| Crystal | Symmetry | Case | Theory | Remark | Result |
|---|---|---|---|---|---|
| HfO2:Al,H (Pbcn, Al cation fraction 3.12%, H anion fraction 1.56%) | - | σ = 0, single SQS configuration, Hf31AlO63H | r2SCAN meta-GGA | not checked against measurements | energy relative to the polar orthorhombic Pca2_1 phase 17.5 meV per formula unit |
| a-In–Ga–Zn–O with cation ratio In:Ga:Zn = 1:4:1 | - | O atom (neighbours Ga at 1.86 Å (which has 5 O), Ga at 1.89 Å (5 O), In at 2.11 Å (5 O)), non-defective cell, melt-quench realization 7, spectrum broadened by 1 eV, photon energies calibrated using the experimental ZnO peak | r²SCAN with half a core hole | such values missed their lab check; a learned potential made the glass | oxygen K-edge photoabsorption onset (defined by σ reaching 0.25 Mb) 531.99 eV; intensity-weighted mean energy of the O K-edge absorption (528–548 eV) 539.11 eV; O K-edge XAS peak position (1st of 2 peaks) 535.2 eV; O K-edge XAS peak position (peak 2 of 2) 541.1 eV |
| ordered Hf0.5Zr0.5O2 | No. 4 | Ta_Zr center, ordered phase of the alloy | HSE06 hybrid DFT | spin-orbit coupling matters here, and is left out; less sure for a partly filled d or f shell; the host's gap may be too narrow; this method missed its lab check | E(-1/-3) - E_VBM 5.20 eV; E_CBM - E(-1/-3) 0.54 eV |
| H diffusion along the coincidence interface of Ru(0001) with two sheets of graphene | - | matched at 13:16 surface cells, rotated by 13.9°, graphene strained by -1% and -1% | rev-vdW-DF2 | the same calculation in r2SCAN missed its lab check; an idealized interface | energy of H in the substitutional position above its ground-state configuration there 1.01 eV; relative energy of interstitial H, referenced to the most stable H state there 0.00 eV |
| platinum dialuminide | No. 225 | solute Ta atoms, Δμi ≤ 0 and vacancy E_f ≥ 0 as the only bounds on the rich limits, no limits from other compounds | PBEsol on r²SCAN geometries | the same calculation in r2SCAN missed its lab check | activation energy for Al-vacancy-mediated diffusion at equilibrium under Pt-rich conditions, referenced to the most stable site 2.43 eV; Al-rich equilibrium activation enthalpy of diffusion via V_Al, with its most stable site as the zero of energy 3.73 eV |
| interstitial C at an asymmetric Σ75 (3 -4 0)/(2 -11 10) GB in fcc Ir, 52.2° | - | MLIP stability rank 145/160 (rank 1 most stable), solute coverage 0.9 atoms/nm² | PBEsol + spin-orbit coupling + Landauer transport | the same calculation in r2SCAN missed its lab check on pure metals' clean boundaries; it moved off that site as it relaxed | added area-specific resistance vs. the undoped boundary 0.030 fΩ m²; specific resistance 0.642 fΩ m²; mean electron reflection probability for incidence from the (3 -4 0) grain 55.7 %; mean electron reflection probability for incidence from the (2 -11 10) grain 55.1 %; ballistic Landauer conductance per unit area 0.8630 ×10¹⁵ S/m² |
| W(110) with half a monolayer of O adsorbed at three-fold hollows in a (2×1) pattern | - | Cl atom (in Cl3Hf; bonded to Hf, and to W of the surface) of the adsorbed product of the step HfCl4 → HfCl3* + Cl*, coverage = 0.88/nm2 | r²SCAN+rVV10 | the product may have lower forms | Cl–Hf bond length 2.44 angstrom; adsorbate–surface Cl–W bond length 2.59 angstrom; height above the topmost non-hydrogen atom of the adsorbate-free surface 1.4 angstrom |
| the reaction PtF6(g) + 2 NH3(g) → Pt(s) + N2(g) + 6 HF(g) | - | - | ωB97M(2) with measured sublimation enthalpies | the same calculation in ωB97M-V missed its lab check | enthalpy change of the reaction at 298 K -9.75 eV |
| a-In–Ga–Zn–O with cation ratio In:Ga:Zn = 2:3:1 | - | O atom (of a hydroxyl; neighbours In at 2.23 Å (which has 4 O), In at 2.28 Å (6 O), In at 2.40 Å (6 O); H at 0.978 Å; 0.98 Å from the defect) at an O vacancy holding two H (charge +2; as one H on metal and a hydroxyl; the missing O was bonded to 2 In and 1 Ga; nearest metals Ga at 1.8 Å, In at 2.1 Å, In at 2.5 Å, Ga at 2.9 Å and Zn at 3.1 Å) | HSE06 ΔSCF on r²SCAN geometries | a learned potential made the glass; without the cell's charged background, about 0.2 eV higher per unit of positive charge | O 1s core-level binding energy shift relative to the O average in the defect-free film 1.44 eV |
| rock salt AlN with Hf on 2.08% of the cation sites and C on 2.08% of the anion sites | - | stress-free, one quasi-random Al47HfCN47 cell | r²SCAN+rVV10 | not checked against measurements | cell length a 4.055 angstrom |
| 3C-silicon carbide | - | Mg_Si center, net spin moment: 2 μB for charge 0, 1 μB for charge -1 | HISS | such barriers missed their lab check, and real ones can be far lower | non-radiative electron-capture barrier by Marcus theory, starting from charge state 0 0.91 eV; Marcus-theory energy barrier to hole capture, initial charge -1 0.20 eV |
| TaN | P-62m | In on N's site | RPBE on r²SCAN geometries | not checked against measurements; may not be converged with the cell's size | In impurity formation energy, referenced to bulk In and N2 11.04 eV |